Simulation summary

compound & space group & case & functional & density [g cm⁻³] & ⟨d$_{NN}$⟩ [Å] & shortest center-to-vertex distance in the Hf coordination polyhedron [Å] & distance from Hf to its farthest first-shell neighbor [Å] & strain perpendicular to the (001) plane [%] \\
\hline
hafnium oxysulfide (HfOS) & #198 & +0.75% biaxial strain parallel to (001) & DFT-PBEsol & 8.371 & 2.226 & 2.059 & 2.066 & -0.734 \\